DFT results

At the PBEsol on r²SCAN+rVV10 geometries level, a free-standing Hf0.5Zr0.5O2 slab (parent phase: polar orthorhombic Pca21, orientation: (111), cation layers: 5) (polar direction c, Hf/Zr/Hf/Zr plane sequence, each surface loses 1 O per 45 Å² cell and gains 2 Cl per O lost) (remark: not checked against measurements; includes the effect of the field from its faces' net charge; it may have no barrier to the lower form; only metastable) shows a surface excess energy per unit area, averaged over the top and bottom surfaces and referenced to the crystal and free HCl and H2O at 0 K of 0.759 J/m^2, an E − E_ref (ref.: bulk monoclinic P21/c with isolated HCl and H2O at 0 K) of 270.3 meV per cation and a substitution energy per O replaced with 2 Cl, relative to the clean slab, with HCl as reactant and H2O as by-product (negative if exothermic) of -1.674 eV.
According to LDA on r²SCAN+rVV10 geometries, a free-standing (011) film of 3 cation layers cut from antipolar orthorhombic (Pbca) HfO2 (indexed on a 10.0 × 5.2 × 5.0 Å cell, bare) (remark: not checked against measurements; the film left that phase as it relaxed, and what it became depends on the search) has a slab energy in excess of the bulk crystal divided by the total area of both surfaces of 1.575 J/m^2, an energy difference E − E_m (m: bulk monoclinic P21/c phase) of 1214.9 meV per cation and an abs. face-to-face vacuum-level offset of 0.00 eV.